compound  space group  case  theory  E_form [eV]
ordered Na₀.₈Li₀.₂I  R-3m, #166  neutral I vacancy (V(I)) (site 3 of 3), 30-atom cell, from the pure elements  MACE-MPA-0 (machine-learned potential)  2.51